We ran r2SCAN ΔSCF on r2SCAN+rVV10 geometries on a C atom (bonded to 3 H and C; one of 5 alike) of intact adsorbed Nb(OEt)5 on (101)-oriented α-cristobalite SiO2 with a single-silanol surface concentration of 4.9 × 10¹⁴ cm⁻² (at a coverage of 0.61/nm²) (remark: not checked against measurements) and found that its core-level C 1s binding-energy shift (relative to C bonded to 3 H and C in gaseous Nb(OEt)5) is -0.54 eV, its initial-state part of the C 1s shift (relative to C bonded to 3 H and C in gaseous Nb(OEt)5) is 0.21 eV and its final-state (screening) part of the C 1s shift (relative to C bonded to 3 H and C in gaseous Nb(OEt)5) is -0.75 eV.
We ran PBEsol ΔSCF on r2SCAN+rVV10 geometries on a C atom (bonded to H, 2 C and Ru; one of 7 alike) of intact adsorbed Ru(EtCp)2 on Ru(0001) with a quarter monolayer of atomic oxygen adsorbed at hcp hollows in a (2×2) arrangement (at a coverage of 0.99/nm²) (remark: not checked against measurements; the hole is probably overscreened in this small cell) and found that its C 1s XPS chemical shift vs. C bonded to H, 2 C and Ru in the free Ru(EtCp)2 molecule (non-hydrogen neighbours at 1.43, 1.43 and 2.18 Å), after addition of the work function of the adsorbate-free surface is 0.04 eV.
We ran r2SCAN ΔSCF on a defect pair of F at the C position and a Si vacancy in 4H-carborundum (4H polytype, charge -1, on the Si site with 4 C at 1.88 to 1.89 Å and the C site with 4 Si at 1.88 to 1.90 Å, atom: C with 3 Si at 1.77 to 1.79 Å, 2.0 Å from the defect) (remark: such values missed their lab check) and found that its C 1s XPS chemical shift vs. the equivalent site in the defect-free crystal is -2.35 eV, its C 1s XPS chemical shift vs. the mean of all carbon sites in the defect-free crystal is -2.38 eV, its initial-state contribution to the C 1s core-level shift relative to the same site in the perfect crystal is -2.20 eV and its ΔEB(C 1s) due to final-state effects (vs. the same site in the pristine host) is -0.15 eV.
When a C atom (in CH3; bonded to 3 H, and to Al of the surface) of reacted InMe3 (split into C2H6In (on F) and CH3 (on Al)) on F-terminated amorphous Al2O3 (7.2 F nm⁻²) (at a coverage of 0.90/nm²) is calculated with PBEsol ΔSCF on r2SCAN+rVV10 geometries (remark: not checked against measurements; one small patch, and a learned potential made the glass; the surface is metastable, as it has a lower form; other products may be lower), the chemical shift ΔEb of the C 1s core level relative to C with 3 H and one In as bonded neighbours in an isolated In(CH3)3 molecule is 0.88 eV.
When a C atom (bonded to 3 H and C) of intact adsorbed acetylacetone (enol) on bare Mo(110) (coverage 0.89 per nm²) is calculated with RPBE ΔSCF on r2SCAN+rVV10 geometries (remark: not checked against measurements), the core-level C 1s binding-energy shift (relative to C bonded to 3 H and C in gaseous Hacac, 1.50 Å from its heavy neighbour, after adding the adsorbate-free surface's work function) is -1.35 eV.
We ran r2SCAN ΔSCF on r2SCAN+rVV10 geometries on a C atom (in C4MoO4; bonded to O and Mo; one of 2 alike) of reacted Mo(CO)6 (split into C4MoO4 (on Rh) and 2 × CO (on Rh)) on bare Rh(111) (coverage 1.01 per nm²) (remark: not checked against measurements; other products may be lower) and found that its chemical shift ΔEb of the C 1s photoelectron line after adding the work function of the surface without adsorbates, taking C attached to O and Mo in gas-phase Mo hexacarbonyl as zero is -3.16 eV, its initial-state part of the C 1s shift (relative to C bonded to O and Mo in gaseous hexacarbonylmolybdenum, after adding the adsorbate-free surface's work function) is -0.53 eV and its final-state (screening) part of the C 1s shift (relative to C bonded to O and Mo in gaseous hexacarbonylmolybdenum, after adding the adsorbate-free surface's work function) is -2.63 eV.
We ran PBEsol ΔSCF on r2SCAN+rVV10 geometries on a C atom (bonded to 3 H and Pt; C-Pt 2.11 Å) of intact adsorbed Pt(MeCp)Me3 on clean NiSi(010) (Pnma setting, b the shortest axis) (at a coverage of 0.89/nm²) (remark: not checked against measurements; the thin slab distorts; the surface is metastable, as it has a lower form; partly dissociated, with a bond stretched by over 18%; at best metastable, as a reacted form is lower; a charge-transfer final state, so the main line may lie higher) and found that its ΔEB(C 1s) relative to C bound to 3 H and Pt in Pt(MeCp)Me3 vapor, vacuum-referenced by adding the adsorbate-free surface's work function is -1.42 eV.
We ran PBEsol ΔSCF on r2SCAN+rVV10 geometries on a C atom (bonded to H and 2 C, and to Ru of the surface; one of 2 alike) of intact adsorbed (2,4-dimethylpentadienyl)(ethylcyclopentadienyl)ruthenium on RuAl(110) (clean surface) (at a coverage of 1.00/nm²) (remark: not checked against measurements; partly dissociated, with a bond stretched by over 18%) and found that its core-level C 1s binding-energy shift (relative to C bonded to H, 2 C and Ru in gaseous Ru(EtCp)(dmpd), 1.42, 1.43 and 2.20 Å from its heavy neighbours, after adding the adsorbate-free surface's work function) is -0.84 eV.
When a C atom (in C3H7O2; bonded to 2 H and 2 C) of reacted EtCOOH (turned into C3H7O2 (with H from the slab, on Si)) on Si0.5Ge0.5(100)-(2×1) with the dangling bond of every dimer atom saturated by one H (at a coverage of 0.82/nm²) is calculated with PBEsol ΔSCF on r2SCAN+rVV10 geometries (remark: not checked against measurements; one random arrangement of the alloy; other products may be lower), the core-level C 1s binding-energy shift (relative to C bonded to 2 H and 2 C in gaseous EtCOOH) is -1.56 eV.
We ran r2SCAN ΔSCF on r2SCAN+rVV10 geometries on a C atom (bonded to H and 2 C; one of 6 alike) of intact adsorbed MgCp2 on bare a-InGaZnO4 (at a coverage of 0.86/nm²) (remark: not checked against measurements; one small patch, and a learned potential made the glass; partly dissociated, with a bond stretched by over 18%; at best metastable, as a reacted form is lower) and found that its shift in carbon 1s binding energy from that of carbon bonded to H, 2 C and Mg in gaseous bis(cyclopentadienyl)magnesium is -0.43 eV, its initial-state part of the C 1s shift (relative to C bonded to H, 2 C and Mg in gaseous MgCp2) is 0.88 eV and its final-state (screening) part of the C 1s shift (relative to C bonded to H, 2 C and Mg in gaseous MgCp2) is -1.31 eV.
We ran r2SCAN ΔSCF on r2SCAN+rVV10 geometries on a C atom (in C4H9S; bonded to 2 H, C and S) of reacted BuSH (split into C4H9S (on Co) and H (on Co)) on clean Co(0001) (at a coverage of 1.19/nm²) (remark: not checked against measurements; other products may be lower) and found that its core-level C 1s binding-energy shift (relative to C bonded to 2 H, C and S in gaseous BuSH, after adding the adsorbate-free surface's work function) is -1.58 eV, its initial-state part of the C 1s shift (relative to C bonded to 2 H, C and S in gaseous BuSH, after adding the adsorbate-free surface's work function) is 1.21 eV and its final-state (screening) part of the C 1s shift (relative to C bonded to 2 H, C and S in gaseous BuSH, after adding the adsorbate-free surface's work function) is -2.79 eV.
We ran RPBE ΔSCF on r2SCAN+rVV10 geometries on a C atom (bonded to 3 H and C; 2.8 Å above the adsorbate-free surface's top heavy atom; one of 2 alike) of intact adsorbed tBuCOOH on TiN(100) (clean surface) (at a coverage of 0.86/nm²) (remark: not checked against measurements; at best metastable, as a reacted form is lower; the hole is probably overscreened in this small cell) and found that its core-level C 1s binding-energy shift (relative to C bonded to 3 H and C in gaseous tBuCOOH, after adding the adsorbate-free surface's work function) is -2.21 eV.
When a C atom (bonded to 3 H and O) of intact adsorbed MeOH on unpassivated silicon (100) in the p(2×2) tilted-dimer structure (at a coverage of 0.85/nm²) is calculated with PBEsol ΔSCF on r2SCAN+rVV10 geometries (remark: not checked against measurements; less sure, as electrons probably drifted into a level that the hole pulls down), the C 1s ΔBE vs. C bonded to 3 H and O in MeOH gas is -0.40 eV.
We ran r2SCAN ΔSCF on r2SCAN+rVV10 geometries on a C atom (bonded to 3 H and C) of intact adsorbed BuNH2 on amorphous HfO2 with a surface OH density of 6.7 nm⁻² (at a coverage of 0.84/nm²) (remark: not checked against measurements; one small patch, and a learned potential made the glass) and found that its core-level C 1s binding-energy shift (relative to C bonded to 3 H and C in gaseous BuNH2) is -0.71 eV, its initial-state part of the C 1s shift (relative to C bonded to 3 H and C in gaseous BuNH2) is 0.30 eV and its final-state (screening) part of the C 1s shift (relative to C bonded to 3 H and C in gaseous BuNH2) is -1.01 eV.
We ran PBEsol ΔSCF on HSE06 geometries on a C atom (bonded to 1 C at 1.64 Å and 3 Si at 1.92 to 1.94 Å; 2.1 Å from the defect's centre; 1.3 Å into the 4H-SiC from the interface at the Si face (0001) of 4H-SiC) at a C dangling bond (backed by three C, a C on a Si site of the top layer) with added Cl (charge 0; at the interface at the Si face (0001) of 4H-SiC) in a stack of SiO2 on the {0001} faces of 4H-SiC (structural model 4) (remark: atoms' shifts narrowly missed their lab check; one small model of the interface) and found that its C 1s core-level shift relative to the mean binding energy inside defect-free 4H-SiC is 0.73 eV, its C 1s initial-state shift with respect to the average binding energy in the interior of the 4H-SiC without the defect is 0.66 eV and its total minus initial-state C 1s core-level shift, both referenced to the mean line inside defect-free 4H-SiC is 0.07 eV.
When a C atom (in C4H10AlO; bonded to 3 H and Al) of the adsorbed product of the step N-H* + AlMe2(OiPr) → N-AlMe(OiPr)* + CH4 on Si3N4(0001) (β phase, NH2: 6.0 nm⁻², NH: 6.0 nm⁻²) (at a coverage of 0.67/nm²) is calculated with HSE06 ΔSCF on r2SCAN+rVV10 geometries (remark: not checked against measurements; the product may have lower forms), the C 1s binding energy shift relative to C bonded to 3 H and Al in gas-phase AlMe2(OiPr) is -2.15 eV.
When a C atom (bonded to 3 H and N; C-N 1.45 Å; one of 4 alike) of intact adsorbed ZrCp(NMe2)3 on Ir(111)-(2×2) with 0.25 ML of O in fcc sites (at a coverage of 0.98/nm²) is calculated with PBEsol ΔSCF on r2SCAN+rVV10 geometries (remark: not checked against measurements; the hole is probably overscreened in this small cell; a charge-transfer final state, so the main line may lie higher), the C 1s core-level shift with respect to C bound to 3 H and N in gaseous ZrCp(NMe2)3 after adding the adsorbate-free surface's work function is 0.44 eV.
We ran r2SCAN ΔSCF on r2SCAN+rVV10 geometries on a C atom (bonded to H and 2 C, and to 2 W of the surface) of intact adsorbed Ru(EtCp)2 on clean W(110) (at a coverage of 0.88/nm²) (remark: not checked against measurements; partly dissociated, with a bond stretched by over 18%) and found that its C 1s XPS chemical shift vs. C bonded to H, 2 C and Ru in the free Ru(EtCp)2 molecule (non-hydrogen neighbours at 1.43, 1.43 and 2.18 Å), after addition of the work function of the adsorbate-free surface is -0.20 eV, its initial-state part of the C 1s shift (relative to C bonded to H, 2 C and Ru in gaseous Ru(EtCp)2, 1.43, 1.43 and 2.18 Å from its heavy neighbours, after adding the adsorbate-free surface's work function) is 2.40 eV and its final-state (screening) part of the C 1s shift (relative to C bonded to H, 2 C and Ru in gaseous Ru(EtCp)2, 1.43, 1.43 and 2.18 Å from its heavy neighbours, after adding the adsorbate-free surface's work function) is -2.60 eV.